First-principles data

DFT (r2SCAN) predicts that PtInSb (P4/nmm) has a formation enthalpy of -0.43 eV/atom. DFT (r2SCAN) gives KAu₄Sn₆ (Fddd) a formation enthalpy of -0.21 eV/atom. DFT (r2SCAN) predicts that Cu₃Ga₂ (C2/m) has a formation enthalpy of -0.05 eV/atom. r²SCAN+U predicts that ZnIn₂CrO₆ (P1) has a formation enthalpy of -1.86 eV/atom. DFT (r2SCAN) predicts that K₂Hg₃F₈ (C2/m) has a formation enthalpy of -2.01 eV/atom. r²SCAN+rVV10 predicts that Pb(XeF₂)₃(PF₆)₂ (C2/m) has a formation enthalpy of -2.04 eV/atom. DFT (r2SCAN) predicts that Pd₃PtAu₂ (Cmmm) has a formation enthalpy of -0.04 eV/atom. DFT (r2SCAN) gives ScPtIn₅ (P4/mmm) a formation enthalpy of -0.46 eV/atom. DFT (r2SCAN) predicts that SrRh₂Cu (R3m) has a formation enthalpy of -0.16 eV/atom. DFT (r2SCAN) predicts that Zr₅Ru₄Al (P4/mmm) has a formation enthalpy of -0.63 eV/atom. DFT (r2SCAN) gives PdPtB (Pmn2₁) a formation enthalpy of -0.31 eV/atom. DFT (r2SCAN) predicts that ZrGaH (Pnma) has a formation enthalpy of -0.63 eV/atom. r²SCAN+rVV10 gives C₁₅H₁₇ClO (P2₁) a formation enthalpy of -0.12 eV/atom. DFT (r2SCAN) predicts that La₆MgGe₂ (Immm) has a formation enthalpy of -0.48 eV/atom. DFT (r2SCAN) gives Ca4Ga2Sn5 (P2/m) a formation enthalpy of -0.49 eV/atom. DFT (r2SCAN) predicts that ScInIrO6 (P-31c) has a formation enthalpy of -1.84 eV/atom. r²SCAN+rVV10 predicts that Rb3NaPa3Se8 (R-3m) has a formation enthalpy of -1.58 eV/atom. r²SCAN+U predicts that Li₄ScUO₆ (C2) has a formation enthalpy of -2.94 eV/atom. DFT (r2SCAN) predicts that LaTiN₂ (Pmmn) has a formation enthalpy of -1.72 eV/atom. DFT (r2SCAN) predicts that MnTiVS₄ (Cm) has a formation enthalpy of -1.32 eV/atom. r²SCAN+U gives K₂PuO₄ (I4/mmm) a formation enthalpy of -2.46 eV/atom. r²SCAN+U gives Cs₄UCl₇ (C2/m) a formation enthalpy of -2.25 eV/atom. DFT (r2SCAN) gives Ba₃Mg₂Sn₉ (Immm) a formation enthalpy of -0.40 eV/atom. DFT (r2SCAN) predicts that Sm2Pt6P3 (I41/amd) has a formation enthalpy of -1.10 eV/atom. DFT (r2SCAN) predicts that Sc2Ru5Si3 (P4/mbm) has a formation enthalpy of -0.79 eV/atom. r²SCAN+rVV10 predicts that Rb₃BrClF (P2₁/m) has a formation enthalpy of -2.37 eV/atom. r²SCAN+rVV10 gives LiInThTe3 (Cmcm) a formation enthalpy of -1.02 eV/atom. DFT (r2SCAN) gives Ti₄MoGa₃ (I4/mmm) a formation enthalpy of -0.46 eV/atom. DFT (r2SCAN) gives ThRh₂ (P6₃/mmc) a formation enthalpy of -0.84 eV/atom. DFT (r2SCAN) gives TlCdZrF₇ (Cmcm) a formation enthalpy of -3.19 eV/atom. r²SCAN+rVV10 predicts that BaAuSn₂As (Cmcm) has a formation enthalpy of -0.56 eV/atom. DFT (r2SCAN) gives CaAuZnSi2 (I-4m2) a formation enthalpy of -0.46 eV/atom.